Computed values

formula & space group & system & method & remark & result \\
\hline
cubic V6RhSi & Pm-3, no. 200 & point defect Sn(Si), substitution level 1/4 & HISS & - & density of states N(E) averaged over approximately EF ± 0.4 eV 0.657 states/eV per atom \\
rhombohedral SnGe11 & R3, no. 146 & point defect Si(Sn), substitution level 1/4 & r²SCAN & - & lattice constant a 6.985 Å; c-axis lattice parameter 19.98 Å; avg. dopant–NN distance (4 neighbors) 2.425 Å; volume change per atom -1.303 % \\
monoclinic La3Al4Ge2 & C2/m, no. 12 & point defect Sn(Ge), substitution level 1/6 & r²SCAN+SOC & - & energy of substitution 0.3 eV \\
Ta3WS6Te2 & P1 & Se substituting for S (next to 2 Ta and 1 W), 1 in 24 & BEEF-vdW & doubtful: it includes the strain energy of another functional's geometry & energy of substitution 0.5 eV \\
VMnS4 & P-1 & - & vdW-DF-cx & - & net magnetic moment μ 0.6 μB/atom \\
monoclinic NiNb2S4Se2 & C2/m, no. 12 & - & PBEsol & - & computed band-gap energy 0.0 eV \\
HfWSi & - & (100)-oriented film, roughly 10 Å in thickness, outermost Hf sites occupied by Ti & r²SCAN & - & workfunction 3.1 eV \\
orthorhombic Ru2Ni3Al5 & Cmmm, no. 65 & (100) facet, slab thickness = 6.1 Å & r²SCAN+rVV10 & - & workfunction 4.9 eV \\
tetragonal Hf2Rh2In & P4/mbm, no. 127 & (101) facet, slab thickness = 10.3 Å & PET-MAD-S 1.6 (machine-learned potential) & - & surface energy per unit area 1.9 J/m² \\
tetragonal CrCo3 & I4/mmm, no. 139 & - & PBEsol+DMFT & - & maximum dynamically screened moment of a d shell in the paramagnetic state 0.469 μB; highest instantaneous on-site magnetic moment of the d electrons 2.070 μB; quasiparticle mass renormalisation 1.638 \\
monoclinic Y6AsSe5 & C2/m, no. 12 & - & r²SCAN & - & V/N 24 A^3/atom \\
monoclinic CaAuBiSe3 & P21/m, no. 11 & (001) facet, slab thickness = 9.5 Å & SCAN+rVV10 & doubtful: it includes the strain energy of another functional's geometry & surface energy per unit area 0.4 J/m² \\